DFT results

According to r²SCAN+rVV10, Bi2Ca5Se2 (No. 12) has a volume of 33.7 Å³ per atom.

According to r²SCAN+rVV10, VGaAl2 (I4/mmm) has a density of 5.05 g/cm³, an energy above competing phases of 90 meV/atom, a cohesive energy of 4.09 eV/atom and a states at Fermi level of 0.46 per eV per atom.

At the r2SCAN level, TaNbV25N27 (P-6m2) shows a density of 6.82 g/cm³, an energy above competing phases of 18 meV/atom, a cohesive energy of 6.15 eV/atom and a states at Fermi level of 0.10 per eV per atom.

According to r2SCAN, shandite-type Sn2Ni3S2 has a net magnetic moment of 0.00 μB per atom.

According to r2SCAN, Ga2FeNb (No. 55) has a formation energy of -0.25 eV per atom.

At the HSE06 level, AgAcO2 (No. 166) shows a computed band gap of 3.95 eV.

According to r2SCAN, Sc3CsO5 (No. 11) has a shear modulus of 35 GPa and a Young's modulus of 91 GPa.

According to r2SCAN, WTaB2(001) (No. 11) has a surface energy of 3.35 J/m².

At the r²SCAN+rVV10 level, BeAuNi (No. 99) shows a net magnetic moment of 0.00 μB per atom.

At the r²SCAN+rVV10 level, MgCaTe2 (No. 227) shows a net magnetic moment of 0.00 μB per atom.

At the r2SCAN level, LiTi5N6 (C2/m) shows a bulk modulus of 264 GPa.

At the r²SCAN+rVV10 level, LiAs3O8 (No. 13) shows a formation energy of -1.38 eV per atom.